Calculated properties

Compound; Space group; System; Functional; Remark; Result
Cu3PS4; Pmn21; As incorporated on the S sublattice, at (0.24, 0.67, 0.62) on the 4b Wyckoff position; r2SCAN with HSE06 band edges; -; "unpaired electrons (charge 0) 1; unpaired electrons (charge -1) 0.00"
barium lead fluoride BaPbF6; R-3; vacant F site; r2SCAN with HSE06 band edges; -; "unpaired electrons (charge +1) 0.00; unpaired electrons (charge 0) 1; unpaired electrons (charge -1) 0.00"
RbGaCr2O8; C2/m; O vacancy, site 8j at 0.02 0.25 0.33; r2SCAN with HSE06 band edges; further charges may be stable; "unpaired electrons (charge +2) 0.00; unpaired electrons (charge +1) 1; unpaired electrons (charge 0) 0.00"
high-temperature clinoenstatite (MgSiO3); C2/c; interstitial Si; r2SCAN with HSE06 band edges; further charges may be stable; "unpaired electrons (charge +4) 0.00; unpaired electrons (charge +3) 1; unpaired electrons (charge +2) 0.00; unpaired electrons (charge 0) 0.00"
BaBi2B4O10; P21/c; F on O's site, site 4e at 0.44 0.12 0.41; r2SCAN with HSE06 band edges; -; "unpaired electrons (charge +1) 0.00; unpaired electrons (charge 0) 1; unpaired electrons (charge -1) 0.00"
SrS2; I4/mcm; N on S's site; r2SCAN with HSE06 band edges; -; "unpaired electrons (charge +1) 2; unpaired electrons (charge 0) 1; unpaired electrons (charge -1) 0.00"
ZnTiB2O6; P21/c; Co incorporated on the Zn sublattice; r2SCAN with HSE06 band edges; "further charges may be stable; Its formation energy is below zero at every Fermi level, so either the crystal takes up this defect in bulk, or a competing phase that would limit it isn't listed"; "unpaired electrons (charge +2) 1; unpaired electrons (charge 0) 3"
Ca3SiO; Imma; Si-on-O antisite defect; r2SCAN with HSE06 band edges; further charges may be stable; "unpaired electrons (charge +1) 1; unpaired electrons (charge -1) 1; unpaired electrons (charge -2) 0.00"
Hg2SrO2Cl2; P21/c; vacant Cl site, 4e Wyckoff site, (x, y, z) = (0.46, 0.6, 0.11); r2SCAN with HSE06 band edges; -; "unpaired electrons (charge +1) 0.00; unpaired electrons (charge 0) 1; unpaired electrons (charge -1) 0.00"
Rb4Mg3H10; Cmce; interstitial Li; r2SCAN with HSE06 band edges; further charges may be stable; "unpaired electrons (charge +1) 0.00; unpaired electrons (charge 0) 1"
2H-NiBaO3; -; Ni self-interstitial; r2SCAN with HSE06 band edges; -; "unpaired electrons (charge +2) 2; unpaired electrons (charge +1) 1; unpaired electrons (charge 0) 0.00; unpaired electrons (charge -1) 1; unpaired electrons (charge -2) 4"
MgZnTe2; P-4m2; N on Te's site; r2SCAN+rVV10 with HSE06 band edges; further charges may be stable; "unpaired electrons (charge 0) 1; unpaired electrons (charge -1) 0.00"
SrSb2F12; P-1; O incorporated on the F sublattice, Wyckoff site 2i, x = 0.44, y = 0.79, z = 0.09; r2SCAN+rVV10 with HSE06 band edges; -; "unpaired electrons (charge +2) 1; unpaired electrons (charge +1) 0.00; unpaired electrons (charge 0) 1; unpaired electrons (charge -1) 0.00"
gallium aluminum nitride GaAl3N4; Pm; vacant N site, at (0.88, 0, 0.34), Wyckoff 1a; r2SCAN with HSE06 band edges; further charges may be stable; "unpaired electrons (charge +3) 0.00; unpaired electrons (charge +2) 1; unpaired electrons (charge +1) 0.00; unpaired electrons (charge 0) 1; unpaired electrons (charge -1) 0.00"
2H-WS2; P63/mmc; As incorporated on the W sublattice; r2SCAN+rVV10 with HSE06 band edges; further charges may be stable; "unpaired electrons (charge 0) 1; unpaired electrons (charge -1) 0.00"
calcium magnesium nitride CaMg2N2; P-3m1; N self-interstitial; r2SCAN with HSE06 band edges; -; "unpaired electrons (charge +2) 1; unpaired electrons (charge +1) 2; unpaired electrons (charge 0) 1; unpaired electrons (charge -1) 0.00; unpaired electrons (charge -3) 0.00"
ZnAgPO4; P21/c; vacant Zn site; r2SCAN with HSE06 band edges; further charges may be stable; "unpaired electrons (charge -1) 1; unpaired electrons (charge -2) 0.00"
rubidium copper titanium sulfide Rb2Cu2TiS4; P42/mcm; Al incorporated on the Ti sublattice; r2SCAN with HSE06 band edges; further charges may be stable; "unpaired electrons (charge 0) 1; unpaired electrons (charge -1) 0.00"
MgCu2SiSeS3; Cm; vacant Se site; r2SCAN with HSE06 band edges; -; "unpaired electrons (charge +2) 0.00; unpaired electrons (charge 0) 0.00; unpaired electrons (charge -1) 1; unpaired electrons (charge -2) 0.00"
zinc-blende GeSi; F-43m; Sr incorporated on the Ge sublattice; r2SCAN with HSE06 band edges; further charges may be stable; "unpaired electrons (charge 0) 0.00; unpaired electrons (charge -1) 1; unpaired electrons (charge -2) 0.00"
magnesium cadmium oxide Mg2CdO3; P-3m1; vacant O site, 2d position, fractional coordinates 1/3, 2/3, 0.81; r2SCAN with HSE06 band edges; further charges may be stable; "unpaired electrons (charge +2) 0.00; unpaired electrons (charge +1) 1; unpaired electrons (charge 0) 0.00"
zinc-blende InAs; F-43m; Mo incorporated on the In sublattice; r2SCAN+rVV10 with HSE06 band edges; further charges may be stable; unpaired electrons (charge +1) 2
magnesium indium tin arsenide MgIn2SnAs4; I-42m; vacant In site; r2SCAN+rVV10 with HSE06 band edges; further charges may be stable; "unpaired electrons (charge +1) 0.00; unpaired electrons (charge 0) 1; unpaired electrons (charge -3) 0.00"
Ca3AlN3; P21/c; La on Ca's site, site 4e at 0.08 0.14 0.15; r2SCAN with HSE06 band edges; further charges may be stable; "unpaired electrons (charge +1) 0.00; unpaired electrons (charge 0) 1"